First-principles data

We ran PBEsol on a germanium substitutional on bismuth (Ge_Bi) in AlBiF6 [R-3, #148] (1 in 4) and found that its substitution energy is 2.0 eV. We ran PBEsol on a hafnium substitutional on titanium (Hf_Ti) in W2Ti [Fd-3m, #227] (1 in 8) and found that its substitution energy is -0.6 eV. When a germanium substitutional on antimony (Ge_Sb) (site 1 of 2) in In4P3Sb [P1, #1] (1 in 4) is calculated with PBEsol (remark: doubtful), the substitution energy is 0.4 eV. When a nickel substitutional on gallium (Ni_Ga) in AlGa2InSb4 [P-42m, #111] (1 in 8) is calculated with r2SCAN+rVV10, the substitution energy is 1.6 eV. When an oxygen substitutional on fluorine (O_F) in PbPdF6 [R-3, #148] (1 in 24) is calculated with PBEsol, the substitution energy is 2.8 eV. We ran PBEsol on a platinum substitutional on tantalum (Pt_Ta) in C15 Co2Ta (1 in 8) and found that its substitution energy is -0.4 eV. When a selenium substitutional on arsenic (Se_As) (site 2 of 2) in Nb4AsP3 [Pm, #6] (1 in 4) is calculated with AM05 (remark: doubtful: it includes the strain energy of another functional's geometry), the substitution energy is -0.3 eV. We ran r2SCAN-L on an aluminum substitutional on germanium (Al_Ge) in Co3SrGe2 [P6/mmm, #191] (1 in 12) (remark: doubtful: it includes the strain energy of another functional's geometry) and found that its substitution energy is 0.2 eV. We ran OFR2 on a tantalum substitutional on tungsten (Ta_W) (next to 4 Ti and 10 W) in W7Ti2 [P-3m1, #164] (1 in 28) (remark: doubtful: it includes the strain energy of another functional's geometry) and found that its substitution energy is 0.1 eV. When an antimony substitutional on phosphorus (Sb_P) (6-fold site) in Cr6HfP4 [P-6m2, #187] (1 in 12) is calculated with r2SCAN+rVV10 (remark: doubtful: it includes the strain energy of another functional's geometry), the substitution energy is 0.6 eV. We ran SevenNet-0 (machine-learned potential) on an antimony substitutional on selenium (Sb_Se) (3-fold site) in Bi2Se3O10 [C2/c, #15] (1 in 6) and found that its substitution energy is -1.1 eV. When a nickel substitutional on lithium (Ni_Li) in BiLi2CsBr6 [R-3, #148] (1 in 6) is calculated with HSE06 (remark: doubtful: it includes the strain energy of another functional's geometry), the substitution energy is 2.7 eV.